First-principles data

Within r2SCAN+rVV10, Ti3NbAs5 (Cc) is found to have an enthalpy of formation of -0.81 eV per atom. Within DFT-r2SCAN, the (110) face of cubic Mn22SnB6 (Fm-3m, No. 225) is found to have a surface energy per unit area of 1.99 J/m2. V2CrNi (Ama2) was studied in DFT-r2SCAN, where its maximum local magnetic moment equals 1.88 μ_B, its magnetic polarization J equals 0.17 T and its spin polarization ratio at the Fermi energy (absolute value) equals 3 %. Within PBE0, tetragonal Si9CO20 (I-4, No. 82) is found to have an enthalpy of formation of -2.72 eV per atom. orthorhombic BaAu2SnS4 (Pban, No. 50) was studied in DFT-r2SCAN, where its bulk modulus equals 28 GPa. Within DFT-r2SCAN, the (11-26) surface of Th2Mn3Al (R-3m) is found to have a surface energy per unit area of 1.53 J/m2. monoclinic CoV2O5 (C2/c, No. 15) was studied in r2SCAN+U, where its shear modulus μ equals 61 GPa and its elastic modulus equals 160 GPa. Ti2NbC3 (Pnma) was studied in DFT-r2SCAN, where its density ρ equals 5.90 g/cm^3, its decomposition energy (negative if stable) equals -2 meV atom⁻¹, its atomisation energy per atom equals 7.34 eV per atom and its total DOS at the Fermi energy equals 0.25 per eV per atom. Be2CO4 (I-42d) was studied in DFT-r2SCAN, where its enthalpy of formation equals -2.07 eV per atom. Within DFT-r2SCAN, tetragonal Sc2TiCoPd8 (P4/mmm, No. 123) is found to have a bulk modulus of 164 GPa. The (100) face of cubic MnCo2Rh (F-43m, No. 216) was studied in DFT-r2SCAN, where its surface energy per unit area equals 2.14 J/m2. Within DFT-r2SCAN, WFeSi2 (P21) is found to have a net spin moment of 0.00 Bohr magnetons per atom. rhombohedral Co2NiCu5 (R-3m, No. 166) was studied in DFT-r2SCAN, where its shear modulus μ equals 68 GPa and its elastic modulus equals 182 GPa. Within DFT-r2SCAN, orthorhombic LiScNb2Fe4P4 (Pmma, No. 51) is found to have a density ρ of 5.90 g/cm^3, an atomisation energy per atom of 4.97 eV per atom and a total DOS at the Fermi energy of 0.341 per eV per atom. Within DFT-r2SCAN, Al3MoSi2O10 (Pm) is found to have a maximum local magnetic moment of 1.17 μ_B, a magnetic polarization J of 0.00 T and an energy by which FM order is favored over the best competing order of -200 meV per magnetic atom. Within DFT-r2SCAN, monoclinic Cu2RuO5 (P21/c, No. 14) (remark: the magnetic order is undecided) is found to have a net spin moment of 0.00 Bohr magnetons per atom.